First-principles data

| compound | symmetry | theory | result |
|---|---|---|---|
| La$_3$Ge$_5$ | P-62c | r²SCAN | 5d orbital population per La atom (occupied states) 2.2; centre of gravity of the occupied La 5d states with respect to the Fermi energy -2.16 eV; 4f orbital population per La atom (occupied states) 0.2; centre of gravity of the occupied La 4f states with respect to the Fermi energy -1.61 eV; 4s orbital population per Ge atom (occupied states) 1.3; centre of gravity of the occupied Ge 4s states with respect to the Fermi energy -8.46 eV |
| ScNbGe | I4/mmm | r²SCAN | 3d orbital population per Sc atom (occupied states) 1.8; centre of gravity of the occupied Sc 3d states with respect to the Fermi energy -1.62 eV; 4d orbital population per Nb atom (occupied states) 4.3; centre of gravity of the occupied Nb 4d states with respect to the Fermi energy -2.06 eV; 4s orbital population per Ge atom (occupied states) 1.4; centre of gravity of the occupied Ge 4s states with respect to the Fermi energy -8.90 eV |
| Rb$_3$Li$_2$VF$_9$ | C2/m | r2SCAN+U | 4p orbital population per Rb atom (occupied states) 6.0; occupied Rb 4p band centre relative to the VBM -8.46 eV; 3d orbital population per V atom (occupied states) 2.7; occupied V 3d band centre relative to the VBM -4.16 eV; 2p orbital population per F atom (occupied states) 5.7; occupied F 2p band centre relative to the VBM -3.25 eV |
| Ta$_2$MnFe$_5$B$_2$ | P4/mbm | r²SCAN | 2p orbital population per B atom (occupied states) 2.8; centre of gravity of the occupied B 2p states with respect to the Fermi energy -4.29 eV |
| La$_4$RuCd | F-43m | r²SCAN | 4d orbital population per Cd atom (occupied states) 9.9; centre of gravity of the occupied Cd 4d states with respect to the Fermi energy -8.69 eV |
| Co$_2$Ni | Cmcm | r²SCAN | 3d orbital population per Co atom (occupied states) 7.8; centre of gravity of the occupied Co 3d states with respect to the Fermi energy -2.80 eV; 3d orbital population per Ni atom (occupied states) 8.8; centre of gravity of the occupied Ni 3d states with respect to the Fermi energy -2.41 eV |
| Ti$_2$MoRu | P4/mmm | r²SCAN | 3d orbital population per Ti atom (occupied states) 2.8; centre of gravity of the occupied Ti 3d states with respect to the Fermi energy -1.85 eV; 4d orbital population per Mo atom (occupied states) 5.5; centre of gravity of the occupied Mo 4d states with respect to the Fermi energy -1.80 eV; 4d orbital population per Ru atom (occupied states) 7.4; centre of gravity of the occupied Ru 4d states with respect to the Fermi energy -2.59 eV |
| Ba3SrZn4 | P4/mmm | r²SCAN | 5p orbital population per Ba atom (occupied states) 6.0; centre of gravity of the occupied Ba 5p states with respect to the Fermi energy -14.06 eV; 3d orbital population per Zn atom (occupied states) 10; centre of gravity of the occupied Zn 3d states with respect to the Fermi energy -7.19 eV |
| Y2Rh5InB2 | P4/mbm | r²SCAN | 5p orbital population per In atom (occupied states) 2.2; centre of gravity of the occupied In 5p states with respect to the Fermi energy -3.07 eV; 2p orbital population per B atom (occupied states) 2.4; centre of gravity of the occupied B 2p states with respect to the Fermi energy -4.09 eV |
| Gd$_6$C$_3$Cl$_5$ | C2/m | r²SCAN | 3p orbital population per Cl atom (occupied states) 5.4; centre of gravity of the occupied Cl 3p states with respect to the Fermi energy -5.58 eV |
| Na$_2$ThUN$_4$ | P2/m | r²SCAN | 6d orbital population per Th atom (occupied states) 1.8; occupied Th 6d band centre relative to the VBM -2.50 eV; 5f orbital population per Th atom (occupied states) 0.7; occupied Th 5f band centre relative to the VBM -1.42 eV; 6d orbital population per U atom (occupied states) 2.0; occupied U 6d band centre relative to the VBM -2.72 eV |
| Cs$_3$GaSe$_3$ | P2$_1$/c | r2SCAN+rVV10 | 5p orbital population per Cs atom (occupied states) 6.0; occupied Cs 5p band centre relative to the VBM -8.13 eV; 4s orbital population per Ga atom (occupied states) 1.0; occupied Ga 4s band centre relative to the VBM -6.37 eV; 4p orbital population per Ga atom (occupied states) 1.8; 4p orbital population per Se atom (occupied states) 5.0 |